the surface reaction CH<sub>3</sub>NH_ads → CH<sub>3</sub>N_ads + H_ads on single-crystal Ru(10-11) was studied in harmonic transition-state theory on optB88-vdW//rev-vdW-DF2 (remark: the same calculation in rev-vdW-DF2 missed its lab check on barriers), where its log10 of the forward rate constant in s⁻¹ at 200 °C equals 7.0, its log10 of the forward rate constant in s⁻¹ at 300 °C equals 8.1, its log10 of the forward rate constant in s⁻¹ at 400 °C equals 9.0 and its log10 of the backward rate constant in site⁻¹ s⁻¹ at 300 °C and unit coverages equals 0.7.
Within harmonic transition-state theory on optB88-vdW//rev-vdW-DF2, the elementary step CO<sub>2</sub>* + * → CO* + O* on NbSi<sub>2</sub>(10-12) with Si termination (remark: the same calculation in rev-vdW-DF2 missed its lab check on barriers; the surface itself rearranges) is found to have a log10 of the forward rate constant in s⁻¹ at 200 °C of 10.8, a log10 of the forward rate constant in s⁻¹ at 300 °C of 11.1, a log10 of the forward rate constant in s⁻¹ at 400 °C of 11.4 and a log10 of the backward rate constant in site⁻¹ s⁻¹ at 300 °C and unit coverages of -3.3.
detachment of the C(CHCH<sub>3</sub>)CHCHCHCH ring from Ni(cyclo[C(CHCH<sub>3</sub>)CHCHCHCH])* on Ni(111), with both the ring and Ni remaining adsorbed was studied in harmonic transition-state theory on r2SCAN+rVV10//rev-vdW-DF2 (remark: the same calculation in rev-vdW-DF2 missed its lab check on barriers), where its log10 of the forward rate constant in s⁻¹ at 200 °C equals 9.2, its log10 of the forward rate constant in s⁻¹ at 300 °C equals 9.8, its log10 of the forward rate constant in s⁻¹ at 400 °C equals 10.2 and its log10 of the backward rate constant in site⁻¹ s⁻¹ at 300 °C and unit coverages equals 10.3.
Within harmonic transition-state theory on rev-vdW-DF2, SiHCl<sub>2</sub>(a) → SiHCl(a) + Cl(a) on the Si-terminated (112) face of the tetragonal polymorph of WSi<sub>2</sub> (remark: this method missed its lab check on barriers; the surface itself rearranges) is found to have a log10 of the forward rate constant in s⁻¹ at 200 °C of 6.7, a log10 of the forward rate constant in s⁻¹ at 300 °C of 7.7, a log10 of the forward rate constant in s⁻¹ at 400 °C of 8.3 and a log10 of the backward rate constant in site⁻¹ s⁻¹ at 300 °C and unit coverages of 3.9.
the fragmentation of adsorbed SiClN(CH<sub>3</sub>)<sub>2</sub> into N(CH<sub>3</sub>)<sub>2</sub> and SiCl adspecies on Si-terminated TaSi<sub>2</sub>(10-12) was studied in harmonic transition-state theory on rev-vdW-DF2 (remark: this method missed its lab check on barriers), where its log10 of the forward rate constant in s⁻¹ at 200 °C equals 8.9, its log10 of the forward rate constant in s⁻¹ at 300 °C equals 9.6, its log10 of the forward rate constant in s⁻¹ at 400 °C equals 10.2 and its log10 of the backward rate constant in site⁻¹ s⁻¹ at 300 °C and unit coverages equals 7.7.
the surface reaction CHOH_ads → HCO_ads + H_ads on single-crystal Rh(111) was studied in harmonic transition-state theory on RPBE//rev-vdW-DF2, where its log10 of the forward rate constant in s⁻¹ at 200 °C equals 9.6, its log10 of the forward rate constant in s⁻¹ at 300 °C equals 10.3, its log10 of the forward rate constant in s⁻¹ at 400 °C equals 10.8 and its log10 of the backward rate constant in site⁻¹ s⁻¹ at 300 °C and unit coverages equals 6.4.
Within harmonic transition-state theory on rev-vdW-DF2, splitting of Mo(OH)Cl<sub>3</sub>* into co-products MoCl<sub>3</sub>* and OH* on the (110) face of molybdenum (remark: this method missed its lab check on barriers; the path may rise further; only an estimate, as no saddle converged; further bonds break past the saddle) is found to have a log10 of the forward rate constant in s⁻¹ at 200 °C of 8.7, a log10 of the forward rate constant in s⁻¹ at 300 °C of 9.5, a log10 of the forward rate constant in s⁻¹ at 400 °C of 10.2 and a log10 of the backward rate constant in site⁻¹ s⁻¹ at 300 °C and unit coverages of 13.1.
the TiSi<sub>2</sub>(131) surface step Si<sub>3</sub>H<sub>8</sub>(ad) → SiH<sub>3</sub>SiHSiH<sub>3</sub>(ad) + H(ad) (Strukturbericht C54, Si/Ti-terminated, cell edges a < b < c) was studied in harmonic transition-state theory on optB88-vdW//rev-vdW-DF2 (remark: the same calculation in rev-vdW-DF2 missed its lab check on barriers; it probably has a faster way to split), where its log10 of the forward rate constant in s⁻¹ at 200 °C equals 12.2, its log10 of the forward rate constant in s⁻¹ at 300 °C equals 12.4, its log10 of the forward rate constant in s⁻¹ at 400 °C equals 12.6, its log10 of the backward rate constant in site⁻¹ s⁻¹ at 300 °C and unit coverages equals 6.6 and its log10 of the reactive sticking probability at 300 °C equals 0.0.